First-principles data

With HSE, we obtain for triclinic CsFe$_2$O$_4$ (P1) a maximum local magnetic moment of 3.61 μ_B, a J$_s$ of 0.00 T and an E(lowest non-FM order) − E(FM) of -210 meV per magnetic atom.